DFT results

Compound & Space group & Case & Functional & Remark & Result \\
\hline
wurtzite AlN & P63mc & Mg on Al's site next to interstitial H, net spin 1 μB at charge +1 and 0 μB at charge 0 & DD-r2SCAN & - & (1+/0) charge transition level above the VBM 0.59 eV; (1+/0) charge transition level below the CBM 6.05 eV \\
baddeleyite-type hafnium(IV) oxide & - & defect pair of an Al atom occupying a Hf lattice site and an O-site vacancy, O sublattice position coordinated by 3 Hf atoms, mean separation 2.08 Å, total spin magnetization 1 μB (charge state +2), 0 μB (charge state +1), metastable state of the +1 defect & r²SCAN & one charge would lose its carrier to a band; this method missed its lab check & (2+/1+) charge transition level above the VBM -0.08 eV; (2+/1+) charge transition level below the CBM 4.67 eV \\
zinc-blende AlAs & F-43m & Te on As's site next to a vacancy of Al, in its lowest form at each charge & r²SCAN & the spin is unsure; not checked against measurements & (0/1-) charge transition level above the VBM 0.58 eV; pressure coefficient of the energy separation from the VBM up to the (0/-1) level -12 meV/GPa; d(EC − ET)/dp, 0/-1 level -7 meV/GPa \\
α-quartz SiO2 & P3221 & S on O's site next to Zr on Si's site, in its lowest form at each charge & HSE & not checked against measurements & (2+/1+) charge transition level above the VBM 1.48 eV \\